monoclinic Cu4SiGeSe6 (space group Cm, No. 8) by rSCAN (remark: doubtful: it includes the strain energy of another functional's geometry) → mixing enthalpy with respect to Cmc21 Cu2SiSe3 and Cmc21 Cu2GeSe3 -0.332 meV/atom